Calculated properties

Boltzmann equation in r²SCAN+rVV10 gives ordered SnSe0.5S0.5 (Pmc21, No. 26) a coherence fraction κ_C/(κ_P + κ_C) at 300 K from r2SCAN BTE calculations of 5.00 %, a ratio of largest to smallest principal lattice thermal conductivity at 300 K from the phonon Boltzmann equation at the r²SCAN level of 2.71, a lattice contribution to the thermal conductivity along the least conducting axis at 300 K, calculated by solving the BTE with the r²SCAN functional of 1.15 W/(m K), a mean phonon Γ/ω at 300 K (r2SCAN BTE) of 2.10 % and a Tr(κ_L)/3 at 300 K from DFT (r2SCAN) and the Boltzmann transport equation of 1.86 W/(m K).